First-principles data

An In atom (neighbours O at 2.06, 2.14, 2.14, 2.17 and 2.26 Å; nearest metal Zn at 3.20 Å; 5.04 Å from the defect) at an O vacancy (charge +1; the missing O was bonded to 1 In, 1 Ga and 1 Zn; nearest metals In at 1.7 Å, Zn at 1.9 Å, Ga at 2.7 Å, Zn at 2.9 Å and Zn at 3.6 Å) in low-density amorphous structure of InGaZnO4 at 4.75 grams per cubic centimetre was studied in HSE06 on r²SCAN geometries (remark: a learned potential made the glass; this form is never the stable one in HSE06), where its spin-up minus spin-down s-electron count in the atomic PAW sphere equals 0.005 electrons, its p-orbital spin population in the atom's PAW sphere equals 0.002 electrons and its nd↑ − nd↓ in the atom's PAW sphere equals 0.001 electrons.